Computed values

a-SiO<sub>2</sub> slab with 4.1 surface OH per nm², reaction O-H* + Ru(EtCp)2 → O-Ru(EtCp)* + EtCpH (Ru(EtCp)2 = bis(ethylcyclopentadienyl)ruthenium) at a full inhibitor layer of acetic acid (bound by AcOH + OH* → C2H3O2* + H2O; 3.4 per nm²), less one molecule per cell,, surface cell area 1.45 nm² by ωB97M-V//r²SCAN+rVV10 (remark: not checked against measurements; one patch of a glass that a learned potential made; the slab has a lower form) => E<sub>TS</sub> relative to the separated reactants 1.41 eV, ΔE‡ (from the adsorbed state) 2.27 eV, reaction energy from the separated reactants to the adsorbed products 0.63 eV, overall reaction energy, separated reactants to separated products 1.89 eV